AgCu (space group R-3m)
functional: PET-OMat-S (machine-learned potential)
bulk modulus B: 106 GPa

W$_4$Cr (space group R-3m)
functional: DFT-LDA
remark: doubtful: it includes the strain energy of another functional's geometry
heat of formation: 0.1 eV/atom

Cs$_3$RbSn$_4$Bi$_2$Sb$_2$ (space group Pm), periodic 2/2 multilayer
functional: DFT (PBEsol)
volume: 41 Å³/atom

Ba$_2$CPNIBr (space group Cm), periodic 1/1 multilayer
functional: evGW0@r2SCAN
theoretical band gap E$_g$: 4.5 eV

HgCdSTe (space group R3m)
functional: DFT (PBEsol)
volume: 30 Å³/atom

Ta$_2$Pd (space group P4/nmm)
functional: TASK
density of states within about 0.4 eV of the Fermi energy: 0.718 states/eV per atom

Zr$_3$Au$_2$In (space group P4/mmm)
functional: DFT (PBEsol)
volume: 20 Å³/atom

AgPO$_2$ (space group Pm)
functional: HSE06+D3
mass density: 4.532 g/cm^3
average nearest-neighbor distance: 1.701 Å
a: 4.941 Å
unit-cell parameter b: 2.725 Å
c lattice constant: 5.140 Å
conventional-cell β: 115.3 deg

Sc$_4$SbAsS$_2$ (space group R-3m), periodic 1/1 multilayer
functional: DFT-LDA
theoretical band gap E$_g$: 0.0 eV

CrB-type YGe
functional: DFT-LDA
density of states within about 0.4 eV of the Fermi energy: 0.533 states/eV per atom

ordered NbAl$_{0.5}$Ga$_{0.5}$ (space group I-4m2), periodic 1/1 multilayer
functional: PET-OMat-S (machine-learned potential)
Debye temperature from elastic wave velocities: 412.1 K

AuB$_2$ (space group P6/mmm)
functional: HSE06 hybrid DFT
theoretical band gap E$_g$: 0.0 eV

SmInTe$_2$ (space group R-3m)
functional: HSE06 hybrid DFT
theoretical band gap E$_g$: 0.0 eV

ordered Hf$_{0.5}$Ti$_{0.5}$Br$_3$ (space group P-31m)
functional: DFT-LDA
remark: doubtful: it includes the strain energy of another functional's geometry
heat of formation: -1.9 eV/atom

MnPd$_2$Pt$_2$Ni$_3$ (space group P4/nmm), periodic 2/2 multilayer
functional: DFT (PBEsol)
net magnetic moment μ: 0.8 μB/atom

LiYbAg$_2$Sb$_2$ (space group P-3m1)
functional: DFT (PBEsol)
volume: 21 Å³/atom

InGaSSe$_2$, nanosheet, parallel-stacked bilayer, Se on top of In
functional: r2SCAN+D3(BJ)
bilayer E$_{bind}$ per unit area: 0.275 J m-2

LaOH (space group F-43m)
functional: PBE0
theoretical band gap E$_g$: 5.6 eV

AsPTe2S4 (space group P1), 1 + 1 superlattice
functional: DFT (PBEsol)
volume: 28 Å³/atom

dinickel boride (space group I4/mcm)
functional: LDA (VWN)
density of states within about 0.4 eV of the Fermi energy: 0.644 states/eV per atom

PbZnSe$_2$, nanosheet, parallel bilayer, Se-on-Se stacking
functional: rev-vdW-DF2
density of states within about 0.2 eV of the Fermi energy: 0.391 states/eV per atom
bilayer E$_{bind}$ per unit area: 0.484 J m-2

InAg$_3$Sb (space group Pmmn)
functional: PET-OMAD-S (machine-learned potential)
Debye temperature from elastic wave velocities: 192.0 K

MnNiAl2 (space group P4/mmm)
functional: DFT (PBEsol)
heat of formation: -0.5 eV/atom

MnNiSeS (space group Pmm2), periodic 3/3 multilayer
functional: r2SCAN+rVV10
theoretical band gap E$_g$: 0.0 eV